DFT results

According to PBEsol, monoclinic AgCdAlTe3 (Cm) (biaxial ε_∥ = -0.8%, (001) plane) has an E_strain of 0.779 meV/atom and a mean in-plane stress (negative in compression) of -0.466 GPa.
According to SevenNet-l3i5 (machine-learned potential), CsCl-type TiRu (under uniaxial strain of -1.5% in the [111] direction, other dimensions fixed) has an E_strain of 3.363 meV/atom and a σ (uniaxial, tension positive) of -4.963 GPa.